First-principles data

Within vdW-DF2, orthorhombic WVO4 (space group Cmmm) (spins ferromagnetic) is found to have a net moment of 0.37 μB/atom.
hexagonal Ba3FeN3 (space group P6_3/m) was studied in SCAN, where its net moment equals 0.00 μB/atom.
Ge2Mn2O5 (space group P-3m1) was studied in LDA, where its net moment equals 0.63 μB/atom.
monoclinic Na3LiV4O12 (space group C2) was studied in r²SCAN, where its net moment equals 0.00 μB/atom.
tetragonal MnFeNi6 (space group P4/mmm) (-1.2% biaxial strain in the (110) plane) was studied in PW91, where its net moment equals 1.23 μB/atom.
Within GGA-PBE, Zr3TaFe2B (space group Fd-3m) is found to have a net moment of 0.25 μB/atom.
monoclinic MoCrSi2S2 (space group P2/m) was studied in GGA-PBE (remark: not the ground state), where its net moment equals 0.18 μB/atom.
Within GGA-PBE, tetragonal VNbO4 (space group I-4m2) is found to have a net moment of 0.31 μB/atom.
trigonal WCo2 (space group P-3m1) was studied in LDA (remark: doubtful), where its net moment equals 0.11 μB/atom.
cubic Zr2Ni21B6 (space group Fm-3m) was studied in GGA-PBE, where its net moment equals 0.00 μB/atom.
Within GGA-PBEsol, rhombohedral Mn3FeSi4 (space group R3) is found to have a net moment of 0.34 μB/atom.
hexagonal Ti3Co3Ge2Si (space group P-6) (+1.5% biaxial strain in the (10-10) plane) was studied in GGA-PBE, where its net moment equals 0.04 μB/atom.